Calculated properties

CdBiO2Cl in No. 11, sheet, 1 layer; PBE0@PBE; E_vac − E_VBM 8.2 eV
InGa2Sb3 (100) surface in No. 119, 8.9 Å film; DFT-PBEsol; E_vac − E_VBM 4.5 eV
rutile SnO2 in P42/mnm, (100) surface, 9.7 Å film; DFT-PBE; E_vac − E_VBM 8.0 eV; vs lab value: SnO2 (P42/mnm): ionisation energy = 7.9 eV
RbInTe2, (101) film, about 8 Å thick, with Au for the outermost Rb; DFT-PBEsol; E_vac − E_VBM 5.2 eV
MgZnO2 in P3m1, (11-20) surface, 4.9 Å film; PBEsol+D3(BJ); E_vac − E_VBM 5.5 eV
SiC, sheet; DFT (LDA); E_vac − E_VBM 5.3 eV
AlB2P2As (11-20) surface in No. 156, 8.7 Å film; PBE+D3(BJ); E_vac − E_VBM 5.1 eV
ZrSnS4 in No. 12, sheet, 2 layers; rev-vdW-DF2; E_vac − E_VBM 6.7 eV